Calculations on SrInP (#129) with GGA-PBEsol (remark: without LO-TO splitting) yield a top optical phonon of 318 cm-1.

With PET-MAD-S 1.6 (machine-learned potential), we obtain for Sc2Te3 (#12) (remark: without LO-TO splitting) a top optical phonon of 267 cm-1.

With GGA-PBEsol, we obtain for Nb2Mo3Si10 (Fmmm) (remark: without LO-TO splitting) a top optical phonon of 412 cm-1.

With PET-MAD-S 1.6+D3(BJ) (machine-learned potential), we obtain for Hf5SSe8Te (#8) (remark: without LO-TO splitting) a top optical phonon of 285 cm-1.

Calculations on YPdAs (#62) with GGA-PBEsol (remark: without LO-TO splitting) yield a top optical phonon of 225 cm-1.

Calculations on Zr2TiGe2 (P4/mbm) with GGA-PBEsol (remark: without LO-TO splitting) yield a top optical phonon of 271 cm-1.

Calculations on Cs3IrF6 (C2/m) with GGA-PBEsol (remark: without LO-TO splitting) yield a top optical phonon of 532 cm-1.

Calculations on ZrAuZn2 (#216) with GGA-PBEsol (remark: without LO-TO splitting) yield a top optical phonon of 190 cm-1.